DFT results

Formula, Symmetry, Method, Result
RbCuRu2O8, R-3, r²SCAN, volume per atom 15.4 Å³/atom
Y2NiIr3Ge4, #115, r²SCAN, magnetization 0.034 T; P(E_F) 5 %
Ni3In4, #12, r²SCAN, unscreened plasma frequency 5.41 eV; root mean square (RMS) electron velocity on the Fermi surface 6.43 ×10⁵ m/s; ρ_0λ product 11.3 ×10⁻¹⁶ Ω m²; lowest plasma frequency ω_p 4.64 eV; largest intraband plasma frequency 6.31 eV; electrical resistivity times electron mean free path (ρ·λ) for transport along the best axis 8.83 ×10⁻¹⁶ Ω m²
Ra2ScReO6, #225, r²SCAN, first-neighbor distance r(Re–O) 1.99 Å; first-neighbor distance r(Sc–O) 2.15 Å; first-neighbor distance r(Ra–O) 2.92 Å